Simulation summary

formula, case, theory, remark, result
ferroelectric NbLiO3, "hafnium replacing lithium (Hf_Li), using elemental reference phases for the atomic chemical potentials", r2SCAN with HSE06 band edges, not checked against measurements, defect formation energy at mid-gap -5.67 eV; stable charge state q at midgap EF 3 e
a-HfO2 with a surface OH coverage of 6.7 per nm², "(tert-butyl)phosphine adsorbed, 1.19 nm² surface unit cell", r2SCAN+rVV10, one patch of a glass that a learned potential made, nearest-neighbor distance from the molecule's P to surface Hf 2.91 angstrom; Bader charge of the adsorbate 0.07 e